An O atom (bonded to 2 Ga and 1 Zn at 1.83 to 1.96 Å) (the lower in coupling of 2 such) in amorphous ternary oxide containing gallium and zinc in a mole ratio of 2 to 1 (defect-free, quenched sample 8) was studied in r2SCAN with semicore states (remark: such values missed their lab check; a learned potential made the glass), where its quadrupole coupling C_Q of ¹⁷O equals -4.80 MHz.
A free-standing 1.06 nm diameter [001] nanowire of Al3Ti in I4/mmm (D022 structure, 48 atoms per repeat, as Al36Ti12, 300 K, current along the wire, by projection on atomic spheres) was studied in DFT-r2SCAN (remark: partly reconstructed from the ideal cut; magnetic here, unlike the bulk, perhaps spuriously; functionals differ widely on its moments; another spin state competes), where its share of the ballistic conductance (on the undercoordinated atoms) equals 73.0 %.
Within r2SCAN+rVV10, the etch step (*Si)2(*SiF)SiF + Cl2(g) → (*Si)2SiClF + *SiClF (Cl2 breaking the Si-Si dimer bond) on (2×1) Si(100) with one fluorine atom chemisorbed on each atom of the surface dimers (1.18 nm² cell) (remark: its k-points omit Γ, so the gap may be too wide) is found to have a highest occupied level of the slab (before the step, relative to vacuum) of -6.77 eV and a lowest unoccupied level of the slab (before the step, relative to vacuum) of -5.34 eV.
Within DFT-r2SCAN, Sb on Zr's site in monoclinic ZrO2 in P21/c (net spin 0 μB at charge +1 and 1 μB at charge 0) (remark: one charge is never the lowest (negative U); the host also self-traps holes; such barriers missed their lab check, and real ones can be far lower) is found to have a classical capture barrier from the configuration-coordinate curves (hole capture at charge 0) of 0.61 eV and a Marcus capture barrier (hole capture at charge 0) of 0.48 eV.
Calcium substituting for magnesium in MgZn7Se8 in #216 (an ordered alloy) was studied in DFT-r2SCAN, where its Bader charge of the Ca atom (defect charge 0) equals 1.48 e.
Within HSE06 on r2SCAN+rVV10 geometries, polar orthorhombic (Pca21) HfO2 with Sn on 6.25% of the cation sites (clamped to the polar phase's (111) plane at +2% biaxial strain, in its own lowest orientation, one quasi-random Hf30Sn2O64 cell) (remark: not checked against measurements) is found to have a calculated band gap (counting any defect levels) of 5.6 eV.
A Ga atom (neighbours O at 1.84, 1.89, 1.99, 2.02, 2.11 and 2.24 Å; nearest metal Ga at 2.90 Å; 2.59 Å from the defect) at interstitial H (charge +1; as a hydroxyl; nearest metals Ga at 2.6 Å, In at 2.7 Å, In at 2.8 Å, In at 2.8 Å and Ga at 3.1 Å) in amorphous In-Ga oxide (In:Ga = 2:1) was studied in LAK on r2SCAN geometries (remark: such values missed their lab check; a learned potential made the glass), where its quadrupole coupling C_Q of ⁷¹Ga equals 20.4 MHz and its field-gradient asymmetry η equals 0.65.
Within ωB97M-V/SMD//B3LYP-D4, Ga–O bond cleavage in GaCl2(H2O)-OGa(OH)2(H2O) (a cluster model of Ga2O3) by HCl in aqueous solution (3 further explicit waters, etchant at 1 mol/L, its parts already together, a path on which the metal first binds the new group) (remark: this method missed its lab check; includes the metal's uptake of water; the metal may hold too few waters; forms with a further bridge, which can be much lower, were left out) is found to have an electronic energy of the reactant complex relative to the separated reactants of -111.5 kJ/mol, an electronic energy of the first transition state relative to the separated reactants (Ga-Cl forms) of -83.6 kJ/mol, an electronic energy of the intermediate relative to the separated reactants (with the bond whole and a new group other than water on the metal) of -103.4 kJ/mol, an electronic energy of the second transition state relative to the separated reactants (Ga-O breaks) of -84.6 kJ/mol and an electronic energy of the product complex relative to the separated reactants of -86.7 kJ/mol.
Within r2SCAN+rVV10, a gain peak (mostly the O-H stretch of OH bonded to two Hf) in the infrared difference spectrum (after less before, reacting groups only, field normal to the surface, 20 cm-1 line width) of the step O-H* + O-MoO2Cl* → (O)2MoO2* + HCl (earlier: MoO2Cl2 binds at O-H and loses Cl as HCl) on hydroxylated m-HfO2(-111) with 2.3 terminal and 2.3 bridging OH groups per nm² (1.3 nm² cell) (remark: not checked against measurements; other bonds also changed, which the equation doesn't show; the product may have lower forms) is found to have an infrared intensity gained (per cell, as that of one line of the same height) of 33 km/mol.
Within r2SCAN+rVV10//rev-vdW-DF2, the elementary step cyclo[CH2CH2CH2CHCH]* → cyclo[CH2CH2CHCHCH]* + H* on NiSi(010) with mixed Ni/Si termination (lattice setting b < a < c) (remark: the same calculation in rev-vdW-DF2 missed its lab check; the saddle has no imaginary mode on a rigid slab; the barrier may be too low, as DFT didn't follow the whole path) is found to have an activation barrier from the adsorbed reactant of 1.21 eV and an energy of the transition state relative to the gas-phase reactant of -1.10 eV.
Within HISS, silicon substituting for aluminum paired with an aluminum vacancy defect in w-AlN (net spin 2 μB at charge +2 and 3 μB at charge +1, in a metastable form at charge +2) (remark: may be a broken-symmetry spin state; the spin is unsure; the pair isn't bound at some charges; the carrier changes its orbital on the way; such barriers missed their lab check, and real ones can be far lower) is found to have a classical capture barrier from the configuration-coordinate curves (hole capture at charge +1) of 0.01 eV and a Marcus capture barrier (hole capture at charge +1) of 0.01 eV.
wurtzite AlN with Zn on 16.7% of the cation sites and Si on 16.7% of the cation sites ((0001) film at -3% biaxial strain, one quasi-random Al32Zn8Si8N48 cell, lowest unconstrained path found for polarization reversal in 48 formula units) was studied in DFT (LDA) (remark: not checked against measurements), where its switching barrier equals 103.5 meV per formula unit.
Within DFT-HSE06, nitrogen substituting for oxygen paired with an oxygen vacancy defect in theta-Al2O3 in #12 (charge 0, spin 1/2, on the O site with 3 Al at a mean 1.83 Å and the O site with 4 Al at a mean 1.93 Å, about Cs symmetry, nucleus: O with 3 Al at 1.76 to 1.88 Å, 3.19 Å from the atom with the most spin, mean of 2 alike) (remark: this charge is never the stable one) is found to have a principal ¹⁷O hyperfine value (smallest in size) of -10.0 MHz, a principal ¹⁷O hyperfine value (middle in size) of -10.2 MHz, a principal ¹⁷O hyperfine value (largest in size) of -17.3 MHz and a core-polarization part of the isotropic ¹⁷O hyperfine coupling of 1.64 MHz.
A Zn atom (bonded to 4 O at 1.90 to 2.12 Å; 4.0 Å from the defect's centre; 2.1 Å into the amorphous In3GaZn2O8 from the interface) at an O vacancy with added 2 H (charge +4; 0.7 Å into the amorphous HfO2 from the interface) in a stack of bilayer of a-HfO2 on top of a-In3GaZn2O8 was studied in PBEsol ΔSCF on HSE06 geometries (remark: atoms' shifts narrowly missed their lab check; one small model of the interface; includes a wider rearrangement of the stack; the passivant doesn't stay bonded at the defect), where its core-level Zn 2p binding-energy shift (relative to the mean line inside the amorphous In3GaZn2O8 without the defect) equals 0.51 eV, its initial-state part of the Zn 2p shift (relative to the mean line inside the amorphous In3GaZn2O8 without the defect) equals 0.54 eV and its final-state (screening) part of the Zn 2p shift (relative to the mean line inside the amorphous In3GaZn2O8 without the defect) equals -0.03 eV.
Ag on Si's site in zinc-blende SiGe in F-43m (an ordered alloy, charge -2, spin 1/2, about C1 symmetry, nucleus: Si with 4 Ge at 2.40 Å, 6.04 Å from the atom with the most spin) was studied in DD-PBE0 on HSE06 geometries, where its net spin on the atom (in its Voronoi cell) equals 0.018 electrons.
the activated complex for nitrogen diffusion into the silicon-terminated (10-12) face of TaSi2 (the most weakly bound atom of an adsorbed layer of 9.8 N atoms/nm² (10 per cell), with the others left on the surface, between its most stable site on the surface and that up to 2.15 Å deep) was studied in rev-vdW-DF2 (remark: the layer reconstructs the surface, and other reconstructions may be lower; the saddle leads to a state with a displaced host atom), where its Bader charge of N equals -1.95 e.